Within HSE12s, Sr2Cr2OSe2F2 (I4/mmm) (at 12 GPa) is found to have a largest spin moment on one atom of 3.633 μB.

Within vdW-DF-cx, HfLiTi (No. 129) (remark: doubtful: it includes the strain energy of another functional's geometry) is found to have a formation energy of 0.20 eV/atom.

Within PBEsol, LuZnAsO (P4/nmm) (remark: doubtful) is found to have a static dielectric constant of 27.7.

Al4CuSi (No. 166) (with the lattice vectors of PtAl4Si) was studied in r²SCAN, where its mean distance to the nearest neighbour equals 2.505 Å and its mean distance from the Cu site to its 8 nearest neighbours equals 2.517 Å.